The etch step (*Si)2(*SiH)CF + HF(g) → (*Si)2CHF + *SiHF (HF breaking the C-Si dimer bond; C in place of the reacting Si atom) on (2×1) Si(100) with one hydrogen atom chemisorbed on each atom of the surface dimers (simulation cell of 1.18 nm²) was studied in transition-state theory on HSE06-D3(BJ)//r2SCAN+rVV10 (remark: r2SCAN+rVV10 missed its lab check on barriers), where its log₁₀[r(1 Torr, 25 °C)/s⁻¹] for reaction from the gas phase (r per free site) equals -21.7, its log₁₀[r(1 Torr, 250 °C)/s⁻¹] for reaction from the gas phase (r per free site) equals -10.9, its log₁₀[r(1 Torr, 600 °C)/s⁻¹] for reaction from the gas phase (r per free site) equals -5.1, its common logarithm of the rate coefficient in s⁻¹ for crossing the barrier from the adsorbed state at 25 °C equals -15.8 and its common logarithm of the rate coefficient in s⁻¹ for crossing the barrier from the adsorbed state at 250 °C equals -3.6.
Within transition-state theory on ωB97M-V//r2SCAN+rVV10, the reaction O-SiPh(OMe)2* + H2O → O-SiPh(OH)(OMe)* + MeOH (co-reactant's ligand exchange; following O-H* + SiPh(OMe)3 → O-SiPh(OMe)2* + MeOH; the grafted Si is bonded to one O of the surface) on low-cristobalite SiO<sub>2</sub>(101) with 4.9 single silanol groups per square nanometre (A = 1.63 nm² per surface cell) (remark: r2SCAN+rVV10 missed its lab check on barriers; a higher saddle may lie on the way) is found to have a log10 of the gas-surface reaction rate in s⁻¹ per free site at a reactant gas pressure of 1 Torr and 100 °C of -7.6, a log10 of the gas-surface reaction rate in s⁻¹ per free site at a reactant gas pressure of 1 Torr and 200 °C of -5.9, a log10 of the gas-surface reaction rate in s⁻¹ per free site at a reactant gas pressure of 1 Torr and 300 °C of -4.8, a log10 of the gas-surface reaction rate in s⁻¹ per free site at a reactant gas pressure of 1 Torr and 400 °C of -4.0, a log10 of the rate coefficient in s⁻¹ for crossing the barrier out of the adsorbed state at 100 °C of -5.9 and a log10 of the rate coefficient in s⁻¹ for crossing the barrier out of the adsorbed state at 200 °C of -2.4.
Within transition-state theory on HSE06-D3(BJ)//r2SCAN+rVV10, the reaction SiH3CH3(g) → SiH2CH3* + H* (dissociative adsorption) at the two atoms of one dimer (bare Ge and bare Ge) on clean germanium-terminated silicon (001) surface, 2×1 (A = 2.36 nm² per surface cell) (remark: r2SCAN+rVV10 missed its lab check on barriers) is found to have a log10 of the gas-surface reaction rate in s⁻¹ per free site at a reactant gas pressure of 1 Torr and 400 °C of 1.3, a log10 of the gas-surface reaction rate in s⁻¹ per free site at a reactant gas pressure of 1 Torr and 600 °C of 1.5, a log10 of the gas-surface reaction rate in s⁻¹ per free site at a reactant gas pressure of 1 Torr and 800 °C of 1.7, a log10 of the gas-surface reaction rate in s⁻¹ per free site at a reactant gas pressure of 1 Torr and 1000 °C of 1.9, a log10 of the rate coefficient in s⁻¹ for crossing the barrier out of the adsorbed state at 400 °C of 7.4 and a log10 of the rate coefficient in s⁻¹ for crossing the barrier out of the adsorbed state at 600 °C of 8.5.
The reaction PH3(g) + H* → PH2* + H2(g) (exchange with a surface group; the two bonds swap partners) at a surface Si atom on H-covered Si(001)-2×1, with one C atom just under the site (A = 2.36 nm² per surface cell) was studied in transition-state theory on ωB97M-V//r2SCAN+rVV10 with a CCSD(T) cluster correction (remark: not checked against measurements), where its log10 of the gas-surface reaction rate in s⁻¹ per free site at a reactant gas pressure of 1 Torr and 400 °C equals -13.3, its log10 of the gas-surface reaction rate in s⁻¹ per free site at a reactant gas pressure of 1 Torr and 600 °C equals -9.5, its log10 of the gas-surface reaction rate in s⁻¹ per free site at a reactant gas pressure of 1 Torr and 800 °C equals -7.1, its log10 of the gas-surface reaction rate in s⁻¹ per free site at a reactant gas pressure of 1 Torr and 1000 °C equals -5.4 and its log10 of the rate coefficient in s⁻¹ for crossing the barrier out of the adsorbed state at 400 °C equals -5.7.
Within transition-state theory on rev-vdW-DF2//r2SCAN+rVV10, the reaction N-W(NtBu)2(NMe2)* + NH3 → N-W(NtBu)2(NH2)* + HNMe2 (co-reactant's ligand exchange; following N-H* + W(NtBu)2(NMe2)2 → N-W(NtBu)2(NMe2)* + HNMe2; the grafted W is bonded to one NH of the surface) on β-Si<sub>3</sub>N<sub>4</sub>(0001), surface coverage 6.0 NH<sub>2</sub> nm⁻² and 6.0 NH nm⁻² (A = 1.50 nm² per surface cell) (remark: r2SCAN+rVV10 missed its lab check on barriers) is found to have a log10 of the gas-surface reaction rate in s⁻¹ per free site at a reactant gas pressure of 1 Torr and 100 °C of -8.6, a log10 of the gas-surface reaction rate in s⁻¹ per free site at a reactant gas pressure of 1 Torr and 200 °C of -6.6, a log10 of the gas-surface reaction rate in s⁻¹ per free site at a reactant gas pressure of 1 Torr and 300 °C of -5.2, a log10 of the gas-surface reaction rate in s⁻¹ per free site at a reactant gas pressure of 1 Torr and 400 °C of -4.3 and a log10 of the rate coefficient in s⁻¹ for crossing the barrier out of the adsorbed state at 100 °C of 0.6.
Within transition-state theory on r2SCAN+rVV10, the etch step *NH + HF(g) → F (on 1 Ga) + *NH-H (HF splitting its H-F bond) on GaN(10-10) with all outermost Ga and N atoms singly capped by F and H respectively (simulation cell of 0.99 nm²) (remark: not checked against measurements) is found to have a log₁₀[r(1 Torr, 25 °C)/s⁻¹] for reaction from the gas phase (r per free site) of -14.9, a log₁₀[r(1 Torr, 250 °C)/s⁻¹] for reaction from the gas phase (r per free site) of -7.5, a log₁₀[r(1 Torr, 600 °C)/s⁻¹] for reaction from the gas phase (r per free site) of -3.5, a common logarithm of the rate coefficient in s⁻¹ for crossing the barrier from the adsorbed state at 25 °C of -14.6, a common logarithm of the rate coefficient in s⁻¹ for crossing the barrier from the adsorbed state at 250 °C of -3.1 and a common logarithm of the rate coefficient in s⁻¹ for crossing the barrier from the adsorbed state at 600 °C of 3.0.
The reaction SiH2Cl2(g) → SiHCl2* + H* (dissociative adsorption) at the two atoms of one dimer (bare Ge and bare Ge) on clean strained-Ge (001) surface (2×1, −1.5% in-plane strain) (A = 2.48 nm² per surface cell) was studied in transition-state theory on r2SCAN+rVV10 (remark: this method missed its lab check on barriers), where its log10 of the gas-surface reaction rate in s⁻¹ per free site at a reactant gas pressure of 1 Torr and 300 °C equals 0.0, its log10 of the gas-surface reaction rate in s⁻¹ per free site at a reactant gas pressure of 1 Torr and 400 °C equals 0.2, its log10 of the gas-surface reaction rate in s⁻¹ per free site at a reactant gas pressure of 1 Torr and 500 °C equals 0.3, its log10 of the rate coefficient in s⁻¹ for crossing the barrier out of the adsorbed state at 300 °C equals 7.3, its log10 of the rate coefficient in s⁻¹ for crossing the barrier out of the adsorbed state at 400 °C equals 7.9 and its log10 of the rate coefficient in s⁻¹ for crossing the barrier out of the adsorbed state at 500 °C equals 8.4.